r²SCAN+rVV10 run on a free-standing (010) film of 6 cation layers cut from polar orthorhombic (Pca21) Hf0.5Zr0.5O2, polar axis c, Hf and Zr in alternate planes, with 2 H2O taken up on each face per 27 Å² cell (remark: not checked against measurements; sensitive to the arrangement of H; the k-mesh can miss a band edge) finished: electron affinity (from the bulk band edge, mean of both faces) = 2.44 eV
r²SCAN+rVV10 run on freestanding (110)-oriented monoclinic ZrO₂ (P21/c) thin film with a thickness of 8 cation layers, double-sided HF adsorption, 3 per side per 39 Å² cell (remark: not checked against measurements; sensitive to the arrangement of H; the k-mesh can miss a band edge) finished: electron affinity (from the bulk band edge, mean of both faces) = 3.87 eV
r²SCAN+rVV10 run on freestanding (010)-oriented monoclinic HfO₂ (P21/c) thin film with a thickness of 8 cation layers, no adsorbates (remark: not checked against measurements; the k-mesh can miss a band edge) finished: electron affinity (from the bulk band edge, mean of both faces) = 3.70 eV